First-principles data

| formula | symmetry | system | method | remark | result | measured |
|---|---|---|---|---|---|---|
| CsCl-type LiAg | Pm-3m | (110) surface, 6.7 Å film | r²SCAN | - | work function Φ 3.64 eV | - |
| Co-Ir compound Co3Ir | #194 | - | PBEsol | - | mean density of states in a window of roughly ±0.2 eV centred on E_F 1.263 states/eV per atom; degree of spin polarisation around E_F -1.47 %; largest single-site spin moment (m_max) 1.524 Bohr magnetons | - |
| Ga3AlP3As | #160 | neutral vacancy on the gallium sublattice (site 2 of 3), cell size N_atoms = 32 | revPBE | doubtful | total magnetic moment per cell 0.161 Bohr magnetons; largest single-site spin moment (m_max) 0.034 Bohr magnetons | - |
| Ba2Ag2PBi(11-20) surface | #187 | film thickness 7.1 Å | r2SCAN+D3(BJ) | - | valence band maximum below the vacuum level 3.70 eV | - |
| SnGe2Te3(010) surface | #8 | film thickness 6.5 Å | PW91 | - | CBM depth below vacuum 4.09 eV | - |
| CdZn2SeTe2 | #156 | - | PBEsol | doubtful: the gap is so narrow that the bands may be inverted | directionally averaged hole effective mass (harmonic mean) 0.130 m_0 | - |
| cubic SrF2 | - | - | HSE06@PBE | - | calculated largest E_g near the Fermi energy 9.032 eV; calculated highest occupied to lowest unoccupied eigenvalue gap 9.032 eV | - |
| MnP-type PtGe(100) surface | - | film thickness 5.7 Å | PBEsol | - | ⟨d_NN⟩ 2.470 angstrom; distance between the top and bottom atomic planes of the slab 4.791 angstrom; minimum nearest-neighbour distance 2.466 angstrom | - |
| Li3AgPCl(11-20) surface | #160 | film thickness 14.2 Å | PBEsol | - | ⟨d_NN⟩ 2.397 angstrom; distance between the top and bottom atomic planes of the slab 12.70 angstrom; minimum nearest-neighbour distance 2.355 angstrom | - |
| Ti2HfCN2 | #156 | neutral vacancy on the hafnium sublattice, relative to the pure elements, supercell of 24 atoms | PET-OMat-S (machine-learned potential) | - | formation energy 4.93 eV | - |
| HfTiW2O8 | P1 | - | LAK | doubtful: it includes the strain energy of another functional's geometry | E_form -2.67 eV per atom | - |
| ScInGa2O6 | Cm | - | PBEsol | - | density ρ 5.643 g cm⁻³; ⟨d_NN⟩ 1.940 angstrom; cell parameter a 12.13 angstrom; b lattice parameter 3.136 angstrom; unit-cell parameter c 6.360 angstrom; conventional unit-cell parameter β 106.0 ° | - |
| C49 TiSi2(001) surface | #63 | film thickness 3.6 Å | LDA | - | work function Φ 4.51 eV | TiSi2 (Fddd): work function = 4.1 eV |
| Bi8TeSe3 | P3m1 | Sn substituting for Bi (site 6 of 8), 1 in 32 | PBE+D3(BJ) | - | cell parameter a 4.197 angstrom; unit-cell parameter c 24.26 angstrom; average nearest-neighbor distance at the 6-coordinate dopant site 3.201 angstrom; relative change in volume per atom -0.564 % | - |
| AuAg9Bi2 | Cmmm | - | PET-MAD-S 1.6 (machine-learned potential) | - | E_form 0.06 eV per atom | - |
| Bi2Sb2SeTe5 | Pm | sheet, 1 layer | vdW-DF-cx | - | calculated minimum direct band gap 1.025 eV | - |
| LaSi2NbO8(100) surface | #119 | film thickness 6.9 Å | PBE | - | ⟨d_NN⟩ 1.739 angstrom; distance between the top and bottom atomic planes of the slab 6.007 angstrom; minimum nearest-neighbour distance 1.589 angstrom | - |
| ordered GaTe0.5Se0.5 | #160 | two-dimensional (2D) nanosheet, 2-layer stack | HSE06@PBE | doubtful | valence band maximum below the vacuum level 5.19 eV | - |
| ordered W0.5Mo0.5Al5 | #149 | tin replacing aluminum (site 5 of 5), site fraction 1/30 | PBE | - | mean density of states in a window of roughly ±0.4 eV centred on E_F 0.209 states/eV per atom | - |
| Zn4TeSSe2 | #6 | - | PBEsol | - | bulk modulus B 63 GPa | - |
| In2GaAs2Sc3N8 | #6 | - | SCAN | doubtful: it includes the strain energy of another functional's geometry | ΔE_mix vs. Pm In2Ga3Sc3N8 and Pm In2As3Sc3N8 75.55 meV atom⁻¹ | - |
| barium phosphide Ba5P4 | #62 | (100) surface, film thickness 8.3 Å | PBEsol | - | surface energy γ 0.53 J/m² | - |
| wurtzite AlAs | #186 | neutral vacancy on the aluminum sublattice, 36-atom cell, As-rich growth conditions | PBE | doubtful: it includes the strain energy of another functional's geometry | formation energy 2.78 eV | - |
| lanthanum rhodium arsenide LaRhAs | #109 | - | vdW-DF | - | mean density of states in a window of roughly ±0.4 eV centred on E_F 0.583 states/eV per atom | - |
| aluminum gallium nitride Al5GaN6 | #157 | neutral vacancy on the aluminum sublattice (site 2 of 2), cell size N_atoms = 36 | PBEsol | - | mean outward relaxation of the nearest neighbours around the defect 0.186 angstrom; greatest distance moved by any host atom 0.203 angstrom | - |
| Ni-Cu-Al compound NiCuAl2 | #123 | (110) surface, film thickness 8.2 Å | PBE | - | calculated band gap E_g 0.00 eV | - |
| WGeSi(100) surface | #129 | film thickness 6.5 Å | PBE | doubtful: it includes the strain energy of another functional's geometry | surface energy γ 2.25 J/m² | - |
| Ni-Cu-Al compound NiCuAl | #8 | - | PET-OMat-S (machine-learned potential) | without LO-TO splitting | highest Γ-point phonon frequency 335 cm^-1 | - |
| TaAl3 | Cmmm | Nb substituting for Ta, 1 in 9 | r²SCAN | - | mean density of states in a window of roughly ±0.4 eV centred on E_F 0.445 states/eV per atom | - |
| BiSbTe3 | - | two-dimensional (2D) nanosheet | PBE | doubtful | valence band maximum below the vacuum level 5.20 eV | - |
| Nb8C3N3 | #21 | - | LDA | - | volume per atom 11.9 Å^3/atom | - |
| t-HfO2(100) surface | - | film thickness 10.7 Å | rSCAN | doubtful: it includes the strain energy of another functional's geometry | surface energy γ 1.36 J/m² | - |